DFT results

Ti3RuZn2 [P4/mmm] (+1% axial strain in the [001] direction) was studied in OFR2, where its density of states within about 0.2 eV of the Fermi level equals 0.451 states/eV per atom.

Y4LaSb5 [I4/m] was studied in DFT-PBEsol, where its density of states within about 0.2 eV of the Fermi level equals 0.158 states/eV per atom.

Rb3CrO4 [I-42m] was studied in DFT-PBEsol, where its density of states within about 0.2 eV of the Fermi level equals 0.591 states/eV per atom, its spin polarisation near the Fermi level equals 100 % and its largest spin moment on one atom equals 0.861 μB.

Within DFT-PBEsol, MgTaCu4 [F-43m] (-0.75% (001) biaxial strain) is found to have a density of states within about 0.2 eV of the Fermi level of 0.697 states/eV per atom, an energy relative to the unstrained cell of 1.104 meV/atom and a mean in-plane stress, positive in tension of -1.665 GPa.

Within DFT-PBEsol, RhCu4Al5 [C2/m] (+3% (010) biaxial strain) is found to have a density of states within about 0.2 eV of the Fermi level of 0.291 states/eV per atom, an energy relative to the unstrained cell of 19.44 meV/atom and a mean in-plane stress, positive in tension of 6.873 GPa.

Zr3O [P6_322] (+3% (11-20) biaxial strain) was studied in revTPSS, where its density of states within about 0.2 eV of the Fermi level equals 0.749 states/eV per atom.

Within LDA+U, Pu2SOH2 [P-4m2] is found to have a density of states within about 0.2 eV of the Fermi level of 0.069 states/eV per atom, a spin polarisation near the Fermi level of 17.99 % and a largest spin moment on one atom of 4.325 μB.

Nb3Ir [Pm-3n] (+0.5% uniaxial strain along [111]) was studied in DFT-r2SCAN, where its density of states within about 0.2 eV of the Fermi level equals 0.601 states/eV per atom, its energy relative to the unstrained cell equals 0.245 meV/atom and its uniaxial stress, positive in tension equals 1.143 GPa.

Within BEEF-vdW, PtAl4Sn [P4/mmm] is found to have a density of states within about 0.2 eV of the Fermi level of 0.282 states/eV per atom.

Within DFT-PBEsol, InGa2Se4 [P-42m] (+2.4% biaxial strain in the (100) plane) is found to have a density of states within about 0.2 eV of the Fermi level of 0.342 states/eV per atom, an energy relative to the unstrained cell of 0.468 meV/atom and a mean in-plane stress, positive in tension of 0.099 GPa.

Within DFT-r2SCAN, TiNb2Si2 [P4/mbm] is found to have a density of states within about 0.2 eV of the Fermi level of 0.253 states/eV per atom.

MgZrZn [P4/nmm] (lattice fixed to that of MgZrAg) was studied in rev-vdW-DF2, where its density of states within about 0.2 eV of the Fermi level equals 0.694 states/eV per atom.

Within DFT-HSE06, Sc2Cu4SiGeC2 [Amm2] is found to have a density of states within about 0.2 eV of the Fermi level of 0.337 states/eV per atom.

Within vdW-DF3-opt2, Hf4Ru5In [P4/mmm] is found to have a density of states within about 0.2 eV of the Fermi level of 0.238 states/eV per atom.

LiPd2Sb [Fm-3m] (on the lattice of YPd2Sb) was studied in DFT-PBEsol, where its density of states within about 0.2 eV of the Fermi level equals 0.510 states/eV per atom and its mean Fermi velocity equals 6.332 10⁵ m/s.

La2Ir4GeSi3 [P-4m2] (-3.6% biaxial strain in the (001) plane) was studied in DFT-HSE06, where its density of states within about 0.2 eV of the Fermi level equals 0.440 states/eV per atom.

Pu3Si2 [P4/mbm] was studied in DFT (LDA), where its density of states within about 0.2 eV of the Fermi level equals 3.712 states/eV per atom, its spin polarisation near the Fermi level equals 76.42 % and its largest spin moment on one atom equals 4.824 μB.

MgGa6Al [P4/mmm] (at p = 2.5 GPa) was studied in DFT-HSE06 (remark: doubtful: the k-mesh, or the interpolation on it, may be too coarse), where its density of states within about 0.2 eV of the Fermi level equals 0.313 states/eV per atom.

Within revTPSS, VRh [Cmmm] is found to have a density of states within about 0.2 eV of the Fermi level of 0.721 states/eV per atom and a mean Fermi velocity of 2.791 10⁵ m/s.

TaNb2MoC4 [Cm] (+3.6% shear strain between [100] and [010]) was studied in DFT-r2SCAN, where its density of states within about 0.2 eV of the Fermi level equals 0.265 states/eV per atom, its energy relative to the unstrained cell equals 10.91 meV/atom and its shear stress equals 8.809 GPa.

RhCo6Al [P-6m2] was studied in DFT-r2SCAN, where its density of states within about 0.2 eV of the Fermi level equals 0.817 states/eV per atom, its spin polarisation near the Fermi level equals -55.17 % and its largest spin moment on one atom equals 1.778 μB.

CaCoIn2 [Cmcm] was studied in DFT-r2SCAN, where its density of states within about 0.2 eV of the Fermi level equals 0.759 states/eV per atom.

Li4IrAuIn2 [P-6m2] (lattice fixed to that of Mg4IrAuIn2) was studied in r²SCAN+SOC (remark: doubtful), where its density of states within about 0.2 eV of the Fermi level equals 0.471 states/eV per atom.

Within AM05, Hf2MoC2N [Imm2] is found to have a density of states within about 0.2 eV of the Fermi level of 0.365 states/eV per atom.